DFT results

PBEsol on rescaled r2SCAN geometries gives a freestanding 1.22-nm-thick (100)-oriented thin film of PtAl [P2_13] (ordered adsorption of 4.2 Cl atoms per nm² on the upper surface of a film 10 atomic layers thick, both surfaces ending in Al/Pt and cut 0.92 Å above the next Al/Pt layer, current flow at 300 K along the in-plane <100> direction that conducts better) (remark: not checked against measurements) a width-normalized ballistic conductance of 4.18 G₀/nm, a ballistic conductance per unit area of 0.266 ×10¹⁵ S/m², a ballistic G/A as a fraction of the bulk value of 1.27, a CRTA conductivity divided by the bulk value at identical τ of 1.04 and a ballistic conductance relative to the clean film along the same crystal direction of 0.817. RPBE on rescaled r2SCAN geometries predicts that a freestanding 0.45-nm-thick (101)-oriented thin film of Al3Hf [I4/mmm] (D0_22, 5-layer slab, both surfaces Al-terminated, cleavage plane 0.90 Å above the next Al plane, T = 300 K, transport along [1-1-1]) (remark: not checked against measurements) has a width-normalized ballistic conductance of 4.24 G₀/nm, a ballistic conductance per unit area of 0.723 ×10¹⁵ S/m², a ballistic G/A as a fraction of the bulk value of 1.53 and a CRTA conductivity divided by the bulk value at identical τ of 1.25. DFT-r2SCAN predicts that a free-standing 3.21 nm thick (001) film of Al3Ti [I4/mmm] (D022 structure, 15 atomic layers, both faces Al-terminated, 300 K, current along [110]) (remark: not checked against measurements) has a width-normalized ballistic conductance of 15.6 G₀/nm, a ballistic conductance per unit area of 0.378 ×10¹⁵ S/m², a ballistic G/A as a fraction of the bulk value of 0.765 and a CRTA conductivity divided by the bulk value at identical τ of 0.600. RPBE on rescaled r2SCAN geometries predicts that a free-standing 1.5 nm thick (100) film of Nb3Al [Pm-3n] (11 atomic layers, both faces Al/Nb-terminated, 300 K, current along the more conductive in-plane <100> axis) (remark: not checked against measurements; functionals differ widely on its moments) has a width-normalized ballistic conductance of 7.30 G₀/nm, a ballistic conductance per unit area of 0.375 ×10¹⁵ S/m², a ballistic G/A as a fraction of the bulk value of 0.391 and a CRTA conductivity divided by the bulk value at identical τ of 0.205.